a-HfO$_2$ with an OH site density of 6.7 sites/nm², reaction O-H* + hexyne → O-(hexyne·H)* (hexyne = 3-hexyne), 1.19 nm² cell by r2SCAN+rVV10 (remark: this method missed its lab check on barriers; a lower path may exist; one patch of a glass that a learned potential made) → activation energy E$_a$ referenced to the adsorbed state 1.72 eV, E$_{TS}$ − E(separated reactants) 0.77 eV
free pair of neutral vanadium and lutetium atoms, lowest electronic state found, classical scattering by the repulsive part of the potential, by centre-of-mass energy by scalar-relativistic MP2 (remark: not checked against measurements; less sure, as one determinant describes the pair poorly; far from CCSD(T), as second order isn't enough) → diffusion cross section at 100 eV 3.81 Å², diffusion cross section at 300 eV 2.49 Å², diffusion cross section at 1000 eV 1.45 Å², diffusion cross section at 3000 eV 0.783 Å²
zinc-blende SiGe in F-43m, vacancy of Ge next to a vacancy of Si, an ordered alloy, charge -2, spin 1, about Cs symmetry, nucleus: Si with 3 Ge at 2.47 to 2.62 Å and 2 Si at 2.77 to 2.79 Å, 4.33 Å from the atom with the most spin by HSE06 hybrid DFT (remark: rough, as it's sensitive to the k-mesh; the isotropic part lacks core polarization) → isotropic part of the ²⁹Si hyperfine tensor -32.2 MHz, axial spin-dipolar term b of the ²⁹Si A-tensor (A∥ = a$_{iso}$ + 2b) -0.37 MHz
substitutional Ir at the Ni site 0.2 Å below the Al/Ni-terminated NiAl(110) surface by RPBE on rescaled rev-vdW-DF2 geometries (remark: the same calculation in rev-vdW-DF2 missed its lab check on pure metals) → energy to replace one nickel atom with iridium, using solid iridium and ferromagnetic solid nickel as reservoirs -0.63 eV, energy change on moving the impurity to this site from an equivalent site 4.2 Å below the surface -0.17 eV
free pair of neutral boron and magnesium atoms, lowest electronic state found by scalar-relativistic r2SCAN → E$_{HOMO}$ at R = 1.3 Å -4.91 eV, E$_{HOMO}$ at R = 1.4 Å -5.02 eV, E$_{HOMO}$ at R = 1.5 Å -5.06 eV, E$_{HOMO}$ at R = 1.6 Å -4.81 eV, E$_{HOMO}$ at R = 1.8 Å -4.45 eV, E$_{HOMO}$ at R = 2 Å -4.61 eV
the reaction Al(CH3)3* + RhCl3* → Al(CH3)3Cl* + RhCl2* on Al/Rh-terminated RhAl(110) by RPBE//rev-vdW-DF2 (remark: this method puts whole depositions too far uphill; a pose with a barely broken bond is lower) → ΔE of reaction with adsorbates at infinite separation -0.41 eV
amorphous In-Ga-Zn-O (In:Ga:Zn = 3:1:1), In atom (bonded to 6 O; 3.89 Å from the defect) at an O vacancy holding one H (charge -1; as H on metal; the missing O was bonded to 3 In and 1 Ga; nearest metals Ga at 1.4 Å, In at 2.0 Å, In at 2.5 Å, In at 3.6 Å and Ga at 3.9 Å) by HSE06 on r2SCAN geometries (remark: such values missed their lab check, which had only other elements; a learned potential made the glass; metals trap two of the electrons, and in HSE06 such forms are almost never as stable as charge +1) → ¹¹⁵In quadrupole coupling C_Q (eQV_zz/h) 172 MHz
amorphous InGaZnO$_4$ with a low mass density of 4.75 g cm⁻³, O atom (bonded to 3 In; to 4 In without the defect; 3.60 Å from the defect) at an O vacancy (charge 0; the missing O was bonded to 1 In, 1 Ga and 1 Zn; nearest metals In at 1.5 Å, Zn at 1.7 Å, Ga at 2.7 Å, Zn at 2.9 Å and Zn at 3.5 Å) by LAK on r2SCAN geometries (remark: such values missed their lab check; a learned potential made the glass; includes a lasting rearrangement of the glass) → ¹⁷O quadrupole coupling constant (C_Q) 1.70 MHz
reaction [MoO$_2$(C$_2$H$_4$NO$_2$)(OH)(H$_2$O)] + C$_2$H$_5$NO$_2$ ⇌ [MoO$_2$(C$_2$H$_4$NO$_2$)(C$_2$H$_5$NO$_2$)(OH)] + H$_2$O in aqueous solution, ligand, in any protonation state: glycinate by PBE0-D3(BJ)/SMD//B3LYP-D4 with no outer waters (remark: not checked against measurements, and ωB97M-V/SMD's mean absolute error on binding constants is 8.1 log units) → logarithmic equilibrium constant log K at 25 °C 4.1
gas-phase reaction ZnMe(NEt2) → Zn(NEt2) + Me by PBE0-D3(BJ) → Zn-C bond length to the leaving ligand in the reactant 1.912 Å, sum of Wiberg-Mayer bond orders to the leaving ligand 0.63, relaxed force constant (1/compliance constant) of the scissile bond 241 N/m, net charge on the dissociating ligand in the undissociated reactant from Bader analysis -0.37 e, non-ZPE-corrected dissociation energy to fragments in their unrelaxed geometries 362 kJ mol⁻¹
Cu$_2$O(100) with 5.6 bridging OH/nm² (model of native copper oxide), reaction Ru(tmm)(CO)3 → Ru(tmm)(CO)2* + CO (Ru(tmm)(CO)3 = tricarbonyl(trimethylenemethane)ruthenium), 1.43 nm² cell, gas at 10 Pa by transition-state theory on optB88-vdW//r2SCAN+rVV10 (remark: r2SCAN+rVV10 missed its lab check on sticking probabilities; the saddle may be that of another motion) → Arrhenius parameter E$_a$ for the rate constant from the adsorbed state at 250 °C 1.38 eV, base-10 logarithm of the unimolecular rate constant from the adsorbed state in s⁻¹ at 250 °C -1.6, common logarithm of the rate coefficient for the reverse process (per second) at 250 °C 7.2, log10 of the reactive sticking probability at 250 °C -12.4
α-cristobalite SiO$_2$(101) with OSiMe3 and OH coverages of 2.4 and 2.4 nm⁻², Al atom (bonded to O and 2 C, and to O of the surface) of intact adsorbed AlMe2(OiPr), coverage 0.61 per nm² by PBEsol ΔSCF on r2SCAN+rVV10 geometries (remark: its lab check passed, but had no case like this; one of several forms of this termination; its calibration, in a metal, may not carry over) → BE(Al 2p3/2) relative to E$_{vac}$ of the surface prior to adsorption (single-line experimental calibration) 77.43 eV